{"formula": "an extra Ti atom in porous organosilicate glass (SiCOH) with two methyl groups to three Si", "case": "charge 0, mean over cells", "xc": "r²SCAN", "remark": "not checked against measurements; the glass is a bond-switching model; charge or spin leaves the guest in some cells; a lower path may be missing; a saddle is unconfirmed", "barrier to migrate 10 Å from its lowest site [eV]": 2.87}
{"formula": "WSi2", "sg": "I4/mmm", "case": "Be migration by the vacancy mechanism, on Si's site, paired with a vacancy of Si", "xc": "optB86b-vdW on r²SCAN geometries", "remark": "not checked against measurements; may not be converged with the cell's size", "solute-vacancy binding energy (positive if they attract) [eV]": -0.36}
{"formula": "initially bare TiO2-terminated tetragonal SrTiO3(001) surface with 2 F in place of each of 7.4 O per nm²", "case": "removal of one surface atom as SrF2(g), in-plane supercell area: 1.21 nm2", "xc": "r²SCAN+rVV10", "remark": "not checked against measurements; a rebuilt layer, which a real surface needn't reach; an upper bound; the slab may be too thin", "removal energy (at the easiest site found, with any ligands taken from the surface) [eV]": 4.58}
{"formula": "a-InZnO (In:Zn = 5:1)", "case": "O atom (bonded to 3 In and 1 Zn; 3.70 Å from the defect) at interstitial H (charge +1; as a hydroxyl; nearest metals In at 2.6 Å, In at 2.6 Å, In at 2.6 Å, In at 2.8 Å and In at 3.4 Å)", "xc": "LAK on r²SCAN geometries", "remark": "such values missed their lab check; a learned potential made the glass", "quadrupole coupling C_Q of ¹⁷O [MHz]": 1.90}
{"formula": "monoclinic HfO2", "sg": "P21/c", "case": "Se on O's site, charge +1, spin 1/2, on the O site with 3 Hf at a mean 2.08 Å, about C1 symmetry, nucleus: O with 3 Hf at 2.08 to 2.16 Å, 3.02 Å from the atom with the most spin", "xc": "r²SCAN on HSE06 geometries", "remark": "this charge is never the stable one; in a test radical the isotropic part was over 25% off the all-electron value", "isotropic ¹⁷O hyperfine coupling a [MHz]": -8.86, "axial ¹⁷O hyperfine coupling b (A∥ = a + 2b) [MHz]": -4.16}
{"formula": "Al-N cleavage TS with OH⁻ in water, Al(NH2)2(NH3)-NHAl(NH2)2(NH3) cluster model of AlN", "case": "3 further explicit waters, etchant at 1 mol/L, hydrolysis; at this point: Al-N breaks", "xc": "B3LYP-D4/C-PCM", "Al-N distance (bond to the leaving group) [Å]": 3.118, "magnitude of the imaginary frequency [cm-1]": 76}
{"formula": "cyclo[C(CH2CH3)(SiI3)CHCHCHCH] adsorbed on Ni/Si-terminated NiSi(010) (axes b < a < c)", "xc": "r²SCAN+rVV10//rev-vdW-DF2", "remark": "the same calculation in rev-vdW-DF2 missed its lab check on binding energies", "harmonic free energy of adsorption at 10 Pa (200 °C) [eV]": -0.88, "harmonic free energy of adsorption at 10 Pa (300 °C) [eV]": -0.54, "harmonic free energy of adsorption at 10 Pa (400 °C) [eV]": -0.20}
{"formula": "reaction Rh(hfac)(CO)2* + O* → Rh(CO)2* + CF3C(O)2CHC(CF3)O* on Rh(100)", "case": "hfac: hexafluoroacetylacetonate", "xc": "harmonic transition-state theory on rev-vdW-DF2", "remark": "this method missed its lab check on barriers; only an estimate, as no saddle converged", "log10 of the forward rate constant in s⁻¹ (200 °C, per site at unit coverages)": 0.5, "log10 of the forward rate constant in s⁻¹ (300 °C, per site at unit coverages)": 2.7, "log10 of the forward rate constant in s⁻¹ (400 °C, per site at unit coverages)": 4.3, "log10 of the backward rate constant in s⁻¹ (300 °C, per site at unit coverages)": 9.9}
{"formula": "TS for gas-phase protolytic ligand exchange between HfCl4 and CH3C(O)OH forming Hf(CH3C(O)O)Cl3 with release of HCl", "case": "reaction path with spin multiplicity 1", "xc": "ωB97X-D3(BJ)", "H-Cl distance (forming bond) [Å]": 1.48, "H-Cl Mayer bond order (forming bond)": 0.60}
{"formula": "the aqueous oxidation of the Si-Ge bond of Si(OH)2F-GeH3 (a cluster model of SiGe) by peracetic acid", "case": "3 further explicit waters, etchant at 1 mol/L, multistep oxidation", "xc": "ωB97M-V/SMD//B3LYP-D4", "remark": "this method missed its lab check", "electronic energy of the reactant complex relative to the separated reactants [kJ/mol]": -43.6, "electronic energy of the first transition state relative to the separated reactants (Si-O forms and H transfer) [kJ/mol]": -5.7, "electronic energy of the intermediate relative to the separated reactants (adduct) [kJ/mol]": -22.7, "electronic energy of the second transition state relative to the separated reactants (Ge-O forms, Si-Ge breaks, O-O breaks and H transfer) [kJ/mol]": 1.9, "electronic energy of the product complex relative to the separated reactants [kJ/mol]": -529.5}
{"formula": "orthorhombic TiSi2", "sg": "Cmcm, no. 63", "case": "free-standing 1.36 nm diameter [100] nanowire, 36 atoms/cell, cell formula Ti12Si24", "xc": "r²SCAN", "remark": "not checked against measurements; magnetic here, unlike the bulk, perhaps spuriously", "excess energy over the bulk crystal (0 K) [eV/atom]": 0.488, "excess energy per nominal surface area (0 K) [J/m²]": 1.87}
{"formula": "protolytic elimination of HCl from Hf(OH)Cl3 + H2O to form Hf(OH)2Cl2 in the gas phase", "xc": "CCSD(T)//ωB97X-D3(BJ)", "remark": "the same calculation in ωB97M-V missed its lab check on activation energies; the saddle lies below the separated products; its basis overbinds saddles with such heavy atoms, so the barrier is probably too low", "activation enthalpy at 298 K (from separated reactants, singlet path) [kJ/mol]": 16.1}
{"formula": "reaction of F⁻ and NH4⁺ with GeH2(OH)-GeH3 in water breaking the Ge-Ge bond (cluster model of Ge)", "case": "microsolvated by 3 additional H2O, c(preassociated etchant) = 1 mol/L, associative path", "xc": "r²SCAN-D4/SMD//B3LYP-D4", "remark": "this method missed its lab check; ωB97M-V's barriers for Ge and SiGe are far above those from measured etch rates", "Gibbs energy barrier at 25 °C (largest rise from the reactants or any minimum reached first) [kJ/mol]": 117.6, "log10 of the Eyring rate per bond in s⁻¹ (25 °C, 1 mol/L of preassociated etchant)": -7.8}
{"formula": "α-cristobalite SiO2(101) surface with 4.9 single silanols/nm²", "case": "etch step (*NH)Si(CH3)3 + HF(g) + H2O(g) → *NH2 + H2O(g) + SiF(CH3)3(g) (HF breaking the last Si-N back bond, with H2O as the proton's relay), lateral cell size: 1.63 nm²", "xc": "HSE06-D3(BJ)//r²SCAN+rVV10 with a CCSD(T) cluster correction", "remark": "not checked against measurements", "reaction energy (from the separated reactants to the separated products) [eV]": -0.38, "reaction energy (from the separated reactants to the adsorbed products, before desorption) [eV]": -1.56}
{"formula": "gas-phase dissociative ionization e⁻ + HfCl3(hmds) → HfCl2(hmds) + Cl⁺ + 2 e⁻", "case": "hmds: bis(trimethylsilyl)amido", "xc": "ωB97M-V//ωB97X-D3(BJ)", "remark": "not checked against measurements", "thermochemical threshold energy at 0 K [eV]": 18.25}
{"formula": "a-Al2SiO5", "case": "reaction Al-O + HBr → Al-Br + H-O of one molecule with one Al-O bond, for one representative 1.81 Å Al–O bond, attacked Al coordinated by 4 O, leaving O by 3 Al, at 110° and 115° to the breaking bond", "xc": "transition-state theory on r²SCAN+rVV10", "remark": "not checked against measurements; a learned potential made the glass; other bonds change too; may be several orders of magnitude too high; the search is unsure in glasses with a metal; the attacked bond doesn't fully break; no tunnelling or back reaction", "log10 of the rate constant in s⁻¹ (once the molecule is beside the bond, 25 °C)": -6.6, "log10 of the rate per bond in s⁻¹ (in equilibrium with the gas at 1 bar, 25 °C)": -46.6}